First-principles data

PBEsol gives a neutral Pd vacancy (next to 10 Mg) in SrMg9Pd3 (P-1) (26-atom cell) a mean radial shift ⟨Δr⟩ of the defect's first neighbours (negative if inward) of 0.059 Å and a maximum host-atom displacement of 0.144 Å.
r2SCAN gives a neutral platinum vacancy (V_Pt) in Fe2PtPdNi4 intermetallic (P4/mmm, no. 123) (periodic cell with 32 atoms) a mean radial shift ⟨Δr⟩ of the defect's first neighbours (negative if inward) of -0.058 Å and a maximum host-atom displacement of 0.098 Å.
r2SCAN predicts that a neutral platinum antisite on the molybdenum site (Pt_Mo) in MoPt3 intermetallic (P4/mmm, no. 123) (periodic cell with 36 atoms) has a mean radial shift ⟨Δr⟩ of the defect's first neighbours (negative if inward) of 0.029 Å and a maximum host-atom displacement of 0.054 Å.
r2SCAN predicts that a neutral palladium antisite on the tellurium site (Pd_Te) in palladium gold telluride (Pd2AuTe6) (P-31m, no. 162) (periodic cell with 27 atoms) has a mean radial shift ⟨Δr⟩ of the defect's first neighbours (negative if inward) of -0.104 Å and a maximum host-atom displacement of 0.426 Å.